Calculated properties

According to r2SCAN meta-GGA, hexagonal Ga3Ir2Ti3 [P-62m] (remark: doubtful) has an ab-plane electron-phonon resistivity at 300 K of 112.4 micro-ohm cm, a 300 K lattice-scattering resistivity along c of 62.07 micro-ohm cm, an electron-phonon coupling constant λ of 0.325 and an electron mean free path at 300 K of 4.815 nm.
According to DFT (PBEsol), ZrSiC2 [P63mc] has a Debye temperature Θ_D from the average sound velocity of 445.9 K.